Computed values

When BaO6PbSn2 (space group P4/mmm) is calculated with GGA-PBE (remark: without LO-TO splitting), the top zone-centre optical mode is 681 cm^-1.

When Ge5Si3 (space group P3m1) (+3.6% uniaxial strain along [1-100], other dimensions held) is calculated with Tersoff (force field) (remark: without LO-TO splitting), the top zone-centre optical mode is 478 cm^-1.

When Al2As3Ga (space group Imm2) (at a pressure of 4.5 GPa) is calculated with GGA-PBEsol (remark: without LO-TO splitting), the top zone-centre optical mode is 381 cm^-1.

When 1T-SnSe2 (space group P-3m1) is calculated with DFT-LDA (remark: without LO-TO splitting), the top zone-centre optical mode is 243 cm^-1.